Computed values

According to PBE0-D3(BJ)//ωB97X-D3(BJ), the gas-phase ion-pair formation e⁻ + Si(NH2)(OMe) → Si(NH2)⁺ + OCH3⁻ + e⁻ (remark: not checked against measurements) has a thermodynamic threshold energy at 0 K of 9.94 eV.
According to B2GP-PLYP-D3(BJ)//ωB97X-D3(BJ), the gas-phase dissociative electron attachment e⁻ + TeHI → TeH + I⁻ (remark: not checked against measurements) has a thermodynamic threshold energy at 0 K of -1.36 eV.
According to CCSD(T)//ωB97X-D3(BJ), the gas-phase dissociative ionization e⁻ + ZnMe(nBu) → ZnMe⁺ + nBu + 2 e⁻ (remark: not checked against measurements) has a thermodynamic threshold energy at 0 K of 10.32 eV.
At the r²SCAN-D4//ωB97X-D3(BJ) level, the gas-phase dissociative ionization e⁻ + NHEt → NEt + H⁺ + 2 e⁻ (parent molecule: ethylaminyl radical) (remark: not checked against measurements) shows a thermodynamic threshold energy at 0 K of 17.17 eV.
At the PBE0-D3(BJ)//ωB97X-D3(BJ) level, the EI fragmentation Co(CO)(NO)(N$_{2}$) + e⁻ → [NO]⁺ + Co(CO)(N$_{2}$) + 2e⁻ (gas phase) (remark: not checked against measurements; the double hybrid and the other functionals disagree) shows a thermodynamic threshold energy at 0 K of 11.26 eV.
At the ωB97M-V//ωB97X-D3(BJ) level, the gas-phase dissociative electron attachment e⁻ + GaBr3(OMe2) → GaBr2(OMe2)⁻ (as loosely held pieces) + Br (remark: not checked against measurements) shows a thermodynamic threshold energy at 0 K of 0.99 eV.
According to ωB97M-V//ωB97X-D3(BJ), the gas-phase dissociative ionization e⁻ + OsBr → Os + Br⁺ + 2 e⁻ (remark: not checked against measurements; includes a large, rough spin-orbit shift) has a thermodynamic threshold energy at 0 K of 14.60 eV.
According to PBE0-D3(BJ)//ωB97X-D3(BJ), the gas-phase dissociative ionization e⁻ + HfClBr2 → HfBr2 + Cl⁺ + 2 e⁻ (remark: not checked against measurements) has a thermodynamic threshold energy at 0 K of 18.20 eV.
At the ωB97M-V//ωB97X-D3(BJ) level, the gas-phase ion-pair formation e⁻ + VBr3 → VBr2⁺ + Br⁻ + e⁻ (remark: not checked against measurements) shows a thermodynamic threshold energy at 0 K of 8.43 eV.
According to PBE0-D3(BJ)//ωB97X-D3(BJ), the dissociative attachment process e + Zn(SiCl$_{3}$)Cl → Cl + Zn(SiCl$_{3}$)⁻ in the gas phase (remark: not checked against measurements) has a thermodynamic threshold energy at 0 K of 2.07 eV.
At the CCSD(T)//ωB97X-D3(BJ) level, the gas-phase ion-pair formation e⁻ + Cu(allyl) → Cu⁻ + allyl⁺ + e⁻ (remark: not checked against measurements) shows a thermodynamic threshold energy at 0 K of 8.80 eV.
At the ωB97M-V//ωB97X-D3(BJ) level, the gas-phase ion-pair formation e⁻ + AlMe2(StBu) → AlMe2⁺ + StBu⁻ + e⁻ (remark: not checked against measurements) shows a thermodynamic threshold energy at 0 K of 8.01 eV.
According to B2GP-PLYP-D3(BJ)//ωB97X-D3(BJ), the gas-phase dissociative electron attachment e⁻ + GeMeI3 → GeI3 + CH3⁻ (remark: not checked against measurements) has a thermodynamic threshold energy at 0 K of 2.98 eV.
According to r²SCAN-D4//ωB97X-D3(BJ), the dissociative attachment process e + GeCl$_{2}$I$_{2}$ → Cl + GeClI$_{2}$⁻ in the gas phase (remark: not checked against measurements) has a thermodynamic threshold energy at 0 K of -0.19 eV.
According to PBE0-D3(BJ)//ωB97X-D3(BJ), the gas-phase dissociative ionization e⁻ + SbH2(NHMe) → SbH2 + NHMe⁺ (rearranged) + 2 e⁻ (remark: not checked against measurements) has a thermodynamic threshold energy at 0 K of 8.30 eV.
According to PBE0-D3(BJ)//ωB97X-D3(BJ), the gas-phase ion-pair formation e⁻ + Mg(O2CH) → Mg⁺ + O2CH⁻ + e⁻ (remark: not checked against measurements) has a thermodynamic threshold energy at 0 K of 7.86 eV.
At the B2GP-PLYP-D3(BJ)//ωB97X-D3(BJ) level, dissociative electron capture by SbH$_{2}$(NH$_{2}$) in the gas phase giving SbH$_{2}$ + NH$_{2}$⁻ (remark: not checked against measurements) shows a thermodynamic threshold energy at 0 K of 1.87 eV.
According to PBE0-D3(BJ)//ωB97X-D3(BJ), the gas-phase dissociative ionization e⁻ + MoO2Cl(NEtMe) → MoO2(NEtMe) + Cl⁺ + 2 e⁻ (remark: not checked against measurements) has a thermodynamic threshold energy at 0 K of 17.30 eV.
According to PBE0-D3(BJ)//ωB97X-D3(BJ), the gas-phase dissociative ionization e⁻ + FeI2(CO) → FeI(CO) + I⁺ + 2 e⁻ (remark: not checked against measurements; includes a large, rough spin-orbit shift) has a thermodynamic threshold energy at 0 K of 12.58 eV.
At the PBE0-D3(BJ)//ωB97X-D3(BJ) level, dissociative electron ionization of gaseous Li(allyl) to Li⁺, an allyl radical and 2 electrons (remark: not checked against measurements) shows a thermodynamic threshold energy at 0 K of 7.58 eV.
At the PBE0-D3(BJ)//ωB97X-D3(BJ) level, the gas-phase dissociative electron attachment e⁻ + ZnMeF → ZnF⁻ + CH3 (remark: not checked against measurements) shows a thermodynamic threshold energy at 0 K of 1.28 eV.
At the CCSD(T)//ωB97X-D3(BJ) level, the gas-phase reaction e + IrS$_{3}$ → IrS$_{2}$ + S⁺ + 2e (remark: not checked against measurements; some of this molecule's thresholds have a large triples correction) shows a thermodynamic threshold energy at 0 K of 14.04 eV.
At the B2GP-PLYP-D3(BJ)//ωB97X-D3(BJ) level, the gas-phase dissociative ionization e⁻ + TiCp(NMe2)3 → Ti(NMe2)3 + Cp⁺ + 2 e⁻ (remark: not checked against measurements) shows a thermodynamic threshold energy at 0 K of 11.94 eV.
According to PBE0-D3(BJ)//ωB97X-D3(BJ), the gas-phase dissociative electron attachment e⁻ + Li(Me-amd) → Li⁻ + Me-amd (Me-amd: N,N'-dimethylacetamidinato) (remark: not checked against measurements) has a thermodynamic threshold energy at 0 K of 3.06 eV.
According to PBE0-D3(BJ)//ωB97X-D3(BJ), the gas-phase dissociative electron attachment e⁻ + GaMe2(SMe) → GaMe(SMe) + CH3⁻ (remark: not checked against measurements) has a thermodynamic threshold energy at 0 K of 3.15 eV.
At the r²SCAN-D4//ωB97X-D3(BJ) level, the gas-phase ion-pair formation e⁻ + AlMe(NH2) → Al(NH2)⁺ + CH3⁻ + e⁻ (remark: not checked against measurements) shows a thermodynamic threshold energy at 0 K of 10.11 eV.
At the B2GP-PLYP-D3(BJ)//ωB97X-D3(BJ) level, the dissociative attachment process e + PHF$_{2}$ → H⁻ + PF$_{2}$ in the gas phase (remark: not checked against measurements) shows a thermodynamic threshold energy at 0 K of 2.55 eV.
At the PBE0-D3(BJ)//ωB97X-D3(BJ) level, the gas-phase dissociative ionization e⁻ + ZnMe(SiCl3) → ZnMe⁺ + SiCl3 + 2 e⁻ (remark: not checked against measurements) shows a thermodynamic threshold energy at 0 K of 10.30 eV.
According to PBE0-D3(BJ)//ωB97X-D3(BJ), the gas-phase EI fragmentation CH$_{2}$FCl + e⁻ → [CHFCl]⁺ + H + 2e⁻ has a thermodynamic threshold energy at 0 K of 12.51 eV.
At the B2GP-PLYP-D3(BJ)//ωB97X-D3(BJ) level, the gas-phase dissociative ionization e⁻ + Zr(OiPr) → Zr⁺ + OiPr + 2 e⁻ (remark: not checked against measurements; spin-contaminated; an atom's spin-orbit lowering may be too small) shows a thermodynamic threshold energy at 0 K of 11.47 eV.
At the r²SCAN-D4//ωB97X-D3(BJ) level, the gas-phase dissociative ionization e⁻ + Ti(SiMe3)Cl3 → TiCl3⁺ + SiMe3 + 2 e⁻ (remark: not checked against measurements) shows a thermodynamic threshold energy at 0 K of 10.56 eV.
According to B2GP-PLYP-D3(BJ)//ωB97X-D3(BJ), the gas-phase reaction e + NH$_{2}$OH → HONH + H⁺ + 2e (parent molecule: hydroxylamine) (remark: this method's mean absolute error is over its lab check's limit) has a thermodynamic threshold energy at 0 K of 17.06 eV.